formula, space group, case, functional, remark, result
hexagonal Nb1 Si2, "P6_222, No. 180", "B at an interstitial site, lowest-energy site, B coordinated by 4 Si and 4 Nb, referenced to α-rhombohedral B", RPBE on rescaled r2SCAN geometries, not checked against measurements, solution energy (without zero-point energy) 1.00 eV
amorphous ZrO2 with one added Ni atom, -, "in charge state +3, E_F = (E_VBM + E_CBM)/2, averaged over the most favourable site per cell", PBEsol on r2SCAN geometries, not checked against measurements; a learned potential made the glass, solution energy (against bulk Ni) 1.84 eV; solution energy (against a free Ni atom) -3.62 eV
HfAl2O5 in non-crystalline form, -, "one triplet O2 molecule, lowest-energy solute site in one amorphous cell, centred 2.04 Å from the nearest atom of the solute-free host, minimum solute–host separation r(O–O) = 2.21 Å", r2SCAN+rVV10, "not checked against measurements; a learned potential made the glass; bonds of the glass change; the search can miss sites where the gas takes an electron or reacts; the gas is partly an ion, which semilocal DFT favours; some of the gas's spin passes to the glass", "solution energy (from the free gas, negative if bound) 1.52 eV; zero-point correction to the solution energy 0.07 eV"
cubic Ni1 Si2, "Fm-3m, No. 225", "Ga dopant on a Si site, rich limits from the elemental reference phases or the onset of spontaneous vacancy formation, neglecting secondary compound phases", PBEsol on r2SCAN geometries, not checked against measurements, "solution energy (Ni-rich, Ga from bulk Ga) -0.83 eV; solution energy (Si-rich, Ga from bulk Ga) -0.15 eV"
cubic C1 Zr1, "Fm-3m, No. 225", "Mn dopant on a C site, rich limits from the elemental reference phases or the onset of spontaneous vacancy formation, neglecting secondary compound phases", RPBE on r2SCAN geometries, not checked against measurements, "solution energy (Zr-rich, Mn from bulk Mn) 4.69 eV; solution energy (C-rich, Mn from bulk Mn) 5.57 eV"
hexagonal C1 W1, "P-6m2, No. 187", "bound F–vacancy pair, with the vacancy on the C site,, F with 6 W and 8 C neighbors, including C vacancy formation, chemical potentials from gaseous F2 for F and the pure element for C", RPBE on rescaled r2SCAN geometries, not checked against measurements, solution energy (without zero-point energy) 1.17 eV; solution energy (with zero-point energy from r2SCAN) 1.20 eV
tetragonal Ir1 O2, "P4_2/mnm, No. 136", La dopant on an Ir site, RPBE on r2SCAN geometries, not checked against measurements, solution energy (against bulk La and bulk Ir) -4.11 eV
cubic Al1 Ni1, "Pm-3m, No. 221", Sb dopant on an Al site, RPBE on r2SCAN geometries, not checked against measurements, solution energy (against bulk Sb and bulk Al) 2.01 eV
RuSi, Pm-3m, Nb on Ru's site, r²SCAN, not checked against measurements; may not be converged with the cell's size, solution energy (against bulk Nb and bulk Ru) 1.52 eV
cubic Co1 Si2, "Fm-3m, No. 225", "Re dopant on a Si site, rich limits from the elemental reference phases or the onset of spontaneous vacancy formation, neglecting secondary compound phases", r²SCAN, not checked against measurements, "solution energy (Co-rich, Re from bulk Re) 0.12 eV; solution energy (Si-rich, Re from bulk Re) 0.73 eV"
hexagonal Al1 C1 Ta2, "P6_3/mmc, No. 194", Fe at an interstitial site, PBEsol on r2SCAN geometries, not checked against measurements, solution energy (against bulk Fe) 1.54 eV
hexagonal Mo1 P1, "P-6m2, No. 187", "bound F–vacancy pair, with the vacancy on the Mo site,, F coordination: 2 Mo + 4 P, incl. E_f of the Mo vacancy, μ_F from F2(g), μ_Mo from elemental Mo", PBEsol on rescaled r2SCAN geometries, not checked against measurements, solution energy (without zero-point energy) 1.36 eV; solution energy (with zero-point energy from r2SCAN) 1.39 eV